[r²SCAN] GaIr₂Ca₂Ge₃ [Cm]: field gradient Vzz (Ga) = 8.61 ×10²¹ V/m², field gradient's asymmetry (Ga) = 0.03, quadrupole coupling size (Ga) = 35.6 MHz, highest NQR line (Ga) = 17.8 MHz